Simulation summary

Q: What does HSE06+D3 give for NOClF4 in I4cm (at 3 GPa) (remark: without LO-TO splitting)?
A: The ω_max(Γ) is 2447 cm^-1.

Q: What does PBEsol give for Al2SrC2 in P-3m1 (+1% biaxial strain in the (0001) plane) (remark: without LO-TO splitting)?
A: The ω_max(Γ) is 556 cm^-1.